First-principles data

| formula | space group | theory | result |
|---|---|---|---|
| La5Se4S | I4/mmm, no. 139 | PET-OMAD-S (machine-learned potential) | polycrystalline shear modulus in the Voigt-Reuss-Hill approximation 18.60 GPa; VRH Young's modulus 51.78 GPa; elastic constant C11 104.6 GPa; elastic constant C12 98.68 GPa; elastic constant C13 32.20 GPa; elastic constant C33 182.9 GPa |
| RuFeZn4 | Pmmm, no. 47 | SevenNet-0 (machine-learned potential) | polycrystalline shear modulus in the Voigt-Reuss-Hill approximation 17.98 GPa; VRH Young's modulus 50.99 GPa; VRH Poisson's ratio 0.418; longitudinal sound speed in the polycrystalline material 3.924 km/s; polycrystalline transverse sound velocity 1.476 km/s; Debye temperature from elastic wave velocities 206.8 K |
| LaPd6Sb | P4/mmm | MACE-MPA-0 (machine-learned potential) | polycrystalline shear modulus in the Voigt-Reuss-Hill approximation 38.24 GPa; VRH Young's modulus 104.4 GPa; elastic constant C11 176.5 GPa; elastic constant C12 101.6 GPa; elastic constant C13 109.9 GPa; elastic constant C33 171.1 GPa |
| Au2SnS2Se | Cmc21 | r2SCAN meta-GGA | polycrystalline shear modulus in the Voigt-Reuss-Hill approximation 7.73 GPa; VRH Young's modulus 20.02 GPa; VRH Poisson's ratio 0.294; longitudinal sound speed in the polycrystalline material 1.997 km/s; polycrystalline transverse sound velocity 1.078 km/s |
| SrI2 | R-3m | BEEF-vdW | polycrystalline shear modulus in the Voigt-Reuss-Hill approximation 4.24 GPa; VRH Young's modulus 10.98 GPa; elastic constant C11 20.94 GPa; elastic constant C12 6.54 GPa; elastic constant C13 4.87 GPa |
| CaLa2GeO6 | R-3, no. 148 | MACE-MPA-0 (machine-learned potential) | polycrystalline shear modulus in the Voigt-Reuss-Hill approximation 47.66 GPa; VRH Young's modulus 125.4 GPa; elastic constant C11 203.9 GPa; elastic constant C12 75.83 GPa; elastic constant C13 63.00 GPa; elastic constant C33 207.0 GPa |
| Mg2HgS2Te | Cmc21, no. 36 | PET-OMat-S (machine-learned potential) | polycrystalline shear modulus in the Voigt-Reuss-Hill approximation 15.50 GPa; VRH Young's modulus 41.74 GPa; VRH Poisson's ratio 0.346; longitudinal sound speed in the polycrystalline material 3.845 km/s; polycrystalline transverse sound velocity 1.865 km/s; Debye temperature from elastic wave velocities 207.0 K |
| MgGa2SiN4 | Pmm2, no. 25 | r2SCAN meta-GGA | polycrystalline shear modulus in the Voigt-Reuss-Hill approximation 104.6 GPa; VRH Young's modulus 263.4 GPa; VRH Poisson's ratio 0.260; longitudinal sound speed in the polycrystalline material 8.329 km/s; polycrystalline transverse sound velocity 4.744 km/s |
| MgCd2Te3 | Imm2, no. 44 | r2SCAN meta-GGA | polycrystalline shear modulus in the Voigt-Reuss-Hill approximation 13.92 GPa; VRH Young's modulus 37.39 GPa; VRH Poisson's ratio 0.343; longitudinal sound speed in the polycrystalline material 3.401 km/s; polycrystalline transverse sound velocity 1.662 km/s |
| Y3AuIn5 | P-62m | MACE-MPA-0 (machine-learned potential) | polycrystalline shear modulus in the Voigt-Reuss-Hill approximation 28.09 GPa; VRH Young's modulus 72.59 GPa; elastic constant C11 88.19 GPa; elastic constant C12 38.04 GPa; elastic constant C13 47.87 GPa; elastic constant C33 79.90 GPa |
| MoNi5 | P-62m, no. 189 | SevenNet-l3i5 (machine-learned potential) | polycrystalline shear modulus in the Voigt-Reuss-Hill approximation 58.95 GPa; VRH Young's modulus 162.3 GPa; elastic constant C11 323.4 GPa; elastic constant C12 194.6 GPa; elastic constant C13 155.9 GPa; elastic constant C33 317.3 GPa |
| CuZnGaSe3 | Cc | PET-OMat-S (machine-learned potential) | polycrystalline shear modulus in the Voigt-Reuss-Hill approximation 27.15 GPa; VRH Young's modulus 70.45 GPa; highest Γ-point phonon frequency of the simulation cell 244.9 cm^-1; configurational energy relative to the ordered Cm structure containing 71% unlike pairs -0.031 meV atom⁻¹; VRH Poisson's ratio 0.298; longitudinal sound speed in the polycrystalline material 4.238 km/s |